La₂Pd₃Zn₆ (space group P6̄2m); r2SCAN meta-GGA; elastic constant (C11): 114 GPa; elastic constant (C12): 69.5 GPa; elastic constant (C13): 67.7 GPa; elastic constant (C33): 103 GPa; elastic constant (C44): 19.3 GPa
CrO(PO₄) (space group Cc); r2SCAN+U; field gradient Vzz (Cr): 11.3 ×10²¹ V/m²; field gradient's asymmetry (Cr): 0.13; quadrupole coupling size (Cr): 40.9 MHz; highest NQR line (Cr): 20.5 MHz; field gradient Vzz (P): 0.74 ×10²¹ V/m²; field gradient's asymmetry (P): 0.19
Li₂PuZr₂Se₆ (space group C2/m); HSE06 hybrid DFT; calculated band gap: 0.0 eV
LiNbFeSi (space group F-43m); r2SCAN meta-GGA; electron density of states mass: 0.74 m_e; effective density of conduction states at 300 K: 1.6e+19 per cm³; distance to the next conduction band: 0.80 eV; hole mass: 0.87 m_e; hole density of states mass: 3.6 m_e; effective density of valence states at 300 K: 1.7e+20 per cm³